First-principles data

the transition state of the gas-phase protolysis HfFI3 + HF → HfF2I2 + HI, singlet path; ωB97X-D3(BJ); length of the breaking Hf–I bond: 2.97 Å; Mayer bond order of the breaking Hf–I bond: 0.51; length of the breaking H–F bond: 1.27 Å; Mayer bond order of the breaking H–F bond: 0.30; incipient Hf–F bond distance: 2.07 Å; Mayer bond index for the forming Hf-F bond: 0.61
Hf(N(CH<sub>3</sub>)<sub>2</sub>)4(g) + HI(g) → Hf(N(CH<sub>3</sub>)<sub>2</sub>)3I(g) + HN(CH<sub>3</sub>)<sub>2</sub>(g); ωB97X-D3(BJ); length of the newly formed Hf–I bond in the first product: 2.74 Å; Mayer bond index for the Hf-I bond formed in the first product: 0.99; Hf Hirshfeld charge (first product): 0.60 e; H–N internuclear separation for the new bond in the second-listed product: 1.01 Å; Mayer's bond order for the new hydrogen-nitrogen bond in the second-listed product: 0.98